| crystal | symmetry | case | theory | average DOS within approximately ±0.4 eV of the Fermi level [states/eV per atom] | spin polarization near the Fermi level [%] | total spin magnetic moment of the cell [μB] | highest spin moment of any atom [μB] |
|---|---|---|---|---|---|---|---|
| trigonal potassium palladium nickel hydride (K2PdNiH6) | P-3m1, No. 164 | Fe substituting for Ni, site fraction 1/6 | r2SCAN+rVV10 | 0.105 | -21.46 | 1.981 | 1.547 |